First-principles data

NbAsP (space group C2/m, monoclinic)
functional: PBEsol
remark: without LO-TO splitting
maximum zone-center phonon frequency (no LO-TO splitting): 376 cm^-1

V-Mo compound V3Mo5 (space group P4/mmm, tetragonal), -0.5% biaxial strain in the (001) plane
functional: PBEsol
remark: without LO-TO splitting
maximum zone-center phonon frequency (no LO-TO splitting): 308 cm^-1